Relaxed structures from a DFT study of atomic Ni adsorbed on Al-terminated NiAl(100)

They can include metastable forms and reference structures, such as a clean host or a free molecule. Learned potentials proposed many of the starting structures, and made any amorphous part.

A slab (Al48Ni37), relaxed in rev-vdW-DF2 with the first 48 atoms held:
85
Lattice="10.3862 0 0 -3.9947 9.5872 0 0 0 22.5" pbc="T T F"
Al 1.997 0.4 6
Al 5.992 1.198 6
Al -0.399 1.997 6
Al 3.595 2.796 6
Al 7.59 3.595 6
Al 1.198 4.394 6
Al 5.193 5.193 6
Al -1.198 5.992 6
Al 2.796 6.791 6
Al 6.791 7.59 6
Al 0.399 8.389 6
Al 4.394 9.188 6
Ni 0 0 7.44
Ni 3.995 0.799 7.44
Ni 7.989 1.598 7.44
Ni 1.598 2.397 7.44
Ni 5.593 3.196 7.44
Ni -0.799 3.995 7.44
Ni 3.196 4.794 7.44
Ni 7.19 5.593 7.44
Ni 0.799 6.392 7.44
Ni 4.794 7.19 7.44
Ni -1.598 7.989 7.44
Ni 2.397 8.788 7.44
Al 1.997 0.4 8.881
Al 5.992 1.198 8.881
Al -0.399 1.997 8.881
Al 3.595 2.796 8.881
Al 7.59 3.595 8.881
Al 1.198 4.394 8.881
Al 5.193 5.193 8.881
Al -1.198 5.992 8.881
Al 2.796 6.791 8.881
Al 6.791 7.59 8.881
Al 0.399 8.389 8.881
Al 4.394 9.188 8.881
Ni 0 0 10.321
Ni 3.995 0.799 10.321
Ni 7.989 1.598 10.321
Ni 1.598 2.397 10.321
Ni 5.593 3.196 10.321
Ni -0.799 3.995 10.321
Ni 3.196 4.794 10.321
Ni 7.19 5.593 10.321
Ni 0.799 6.392 10.321
Ni 4.794 7.19 10.321
Ni -1.598 7.989 10.321
Ni 2.397 8.788 10.321
Al 1.982 0.395 11.785
Al 5.982 1.212 11.773
Al -0.4 1.984 11.77
Al 3.593 2.812 11.785
Al 7.578 3.589 11.77
Al 1.21 4.4 11.769
Al 5.195 5.177 11.785
Al -1.198 6.005 11.769
Al 2.807 6.777 11.772
Al 6.807 7.594 11.785
Al 0.383 8.393 11.772
Al 4.411 9.184 11.772
Ni 2.397 8.788 13.099
Ni 3.991 0.801 13.234
Ni 7.976 1.578 13.217
Ni 1.567 2.417 13.241
Ni -0.799 3.995 13.212
Ni 7.221 5.572 13.242
Ni 0.812 6.412 13.216
Ni 4.797 7.188 13.233
Ni 5.593 3.148 13.314
Ni 3.195 4.841 13.314
Ni -1.554 8.008 13.314
Ni 6.347 9.569 13.314
Al 1.987 0.428 14.616
Al -0.426 2.009 14.615
Al 3.566 2.795 14.616
Al 7.611 3.575 14.615
Al 1.177 4.415 14.615
Al 5.223 5.195 14.616
Al -1.171 5.981 14.615
Al 6.801 7.562 14.616
Al 5.997 1.167 14.712
Al 2.792 6.822 14.712
Al 0.43 8.396 14.712
Al 4.364 9.18 14.712
Ni 2.397 8.787 15.951
